Computed values

H-saturated Si(111) (one H per top Si) after 5.2 nm⁻² of exchange, Cl replacing H, one impact of a neutral 25 eV Ar atom, impinging normally, impact parameters 1.16 Å (Cl, 2.0 Å above the top) and 1.16 Å (Si, 0.1 Å below the top), slab 0 K, at the peak-force instant for the projectile by r²SCAN molecular dynamics (remark: one trajectory, not a mean) → force acting on the projectile 21.8 eV/Å, distance r from the incident particle to the nearest Cl atom 1.80 Å, projectile depth d below the host's uppermost atom (d < 0 above it) -3.11 Å, projectile's kinetic energy 14.73 eV